Calculated properties

PET-OMAD-S (machine-learned potential) gives Sb on the Sn site (Sb_Sn) (site 3 of 3) in S4Se4Sn3Ti (Pm, monoclinic) (substitution level 1/6) (remark: doubtful: it includes the strain energy of another functional's geometry) a ΔE_sub of 0.64 eV.
DFT (PBEsol) gives a (110) film of Ba2SrZn (about 8 Å thick, with Rb for the outermost Ba) a mean nearest-neighbour (NN) spacing of 3.547 Å, a distance between the outermost atomic planes of 7.580 Å and a shortest interatomic distance between a substituted site and the remainder of the film of 3.764 Å.
MN15-L gives a neutral vacant Ti site (Va_Ti) (site 1 of 2) in BiTi6Zn (P-6m2, hexagonal) (calculated in a cell of 24 atoms) a N(E) within ~0.4 eV of E_F of 1.087 states/eV per atom.
DFT (r2SCAN) predicts that Mo2ReTi5 (Pmm2, orthorhombic) has a mean nearest-neighbour (NN) distance of rhenium for a coordination number of 8 of 2.686 Å.